{"formula": "β-Si3N4", "case": "complex of Ti replacing Si and a N vacancy, on the N site with 3 Si neighbours at a mean 1.73 Å, net spin 0 μB at charge +1 and 1 μB at charge 0", "xc": "r2SCAN", "generalized coordinate change ΔQ, charge states +1/0 [amu^½ Å]": 1.48, "peak atomic displacement for the +1/0 charge-state pair [Å]": 0.16}
{"formula": "diamond cubic Si", "sg": "Fd-3m", "case": "complex of substitutional Au and the Li interstitial, net spin 1 μB at charge -1 and 0 μB at charge -2", "xc": "r2SCAN", "remark": "one charge would lose its carrier to a band", "generalized coordinate change ΔQ, charge states -1/-2 [amu^½ Å]": 1.25, "peak atomic displacement for the -1/-2 charge-state pair [Å]": 0.07}
{"formula": "HfZrO4", "sg": "Pc", "case": "oxygen divacancy, on the O site with 2 Hf + 1 Zr neighbours at a mean 2.11 Å and the O site with 2 Hf + 2 Zr neighbours at a mean 2.19 Å, net spin 1 μB at charge +3 and 0 μB at charge +2, in a metastable form at charge +3", "xc": "DD-r²SCAN", "remark": "one charge is never the lowest (negative U); the pair isn't bound at some charges", "generalized coordinate change ΔQ, charge states +3/+2 [amu^½ Å]": 2.69, "peak atomic displacement for the +3/+2 charge-state pair [Å]": 0.11}
{"formula": "m-HfO2", "case": "complex of Ti replacing Hf and the N interstitial, net spin 0 μB at charge -1 and 1 μB at charge -2, in a metastable form at charge -2", "xc": "HISS", "remark": "one charge is never the lowest (negative U)", "generalized coordinate change ΔQ, charge states -1/-2 [amu^½ Å]": 4.70, "peak atomic displacement for the -1/-2 charge-state pair [Å]": 0.62}
{"formula": "wurtzite GaN", "sg": "P63mc", "case": "Fe on Ga's site next to a vacancy of N, net spin 4 μB at charge 0 and 3 μB at charge -1", "xc": "HSE06", "generalized coordinate change ΔQ, charge states 0/-1 [amu^½ Å]": 3.38, "peak atomic displacement for the 0/-1 charge-state pair [Å]": 0.36}
{"formula": "4H-SiC", "sg": "P63mc", "case": "complex of vanadium replacing Si and a C vacancy, on the hexagonal site of C and the hexagonal site of Si, net spin 2 μB at charge +1 and 1 μB at charge 0", "xc": "r2SCAN", "remark": "the spin is unsure", "generalized coordinate change ΔQ, charge states +1/0 [amu^½ Å]": 1.35, "peak atomic displacement for the +1/0 charge-state pair [Å]": 0.12}
{"formula": "α-quartz SiO2", "case": "complex of S replacing O and Zr replacing Si, net spin 0 μB at charge 0 and 1 μB at charge -1", "xc": "HSE06", "generalized coordinate change ΔQ, charge states 0/-1 [amu^½ Å]": 4.58, "peak atomic displacement for the 0/-1 charge-state pair [Å]": 0.37}
{"formula": "wurtzite AlN", "sg": "P63mc", "case": "Pt replacing Al, net spin 1 μB at charge +2 and 2 μB at charge +1", "xc": "HISS", "generalized coordinate change ΔQ, charge states +2/+1 [amu^½ Å]": 1.40, "peak atomic displacement for the +2/+1 charge-state pair [Å]": 0.13}
{"formula": "θ-Al2O3", "sg": "C2/m", "case": "O vacancy, on the O site with 3 Al neighbours at a mean 1.83 Å, net spin 1 μB at charge +1 and 0 μB at charge 0, in a metastable form at charge 0", "xc": "r2SCAN", "remark": "one charge is never the lowest (negative U)", "generalized coordinate change ΔQ, charge states +1/0 [amu^½ Å]": 2.13, "peak atomic displacement for the +1/0 charge-state pair [Å]": 0.24}
{"formula": "bixbyite In2O3", "case": "Pd replacing In, on the In site with 6 O neighbours at a mean 2.18 Å, net spin 0 μB at charge +1 and 1 μB at charge 0", "xc": "DD-r²SCAN", "generalized coordinate change ΔQ, charge states +1/0 [amu^½ Å]": 2.22, "peak atomic displacement for the +1/0 charge-state pair [Å]": 0.26}
{"formula": "InGaZnO4", "sg": "P2/m", "case": "N on O's site next to a vacancy of Zn, with its cations ordered, on the O site with 2 Ga + 2 Zn neighbours at a mean 1.99 Å, net spin 1 μB at charge +2 and 2 μB at charge +1, in a metastable form at charge +2", "xc": "r2SCAN", "remark": "the same atoms are lower as another defect", "generalized coordinate change ΔQ, charge states +2/+1 [amu^½ Å]": 5.03, "peak atomic displacement for the +2/+1 charge-state pair [Å]": 0.37}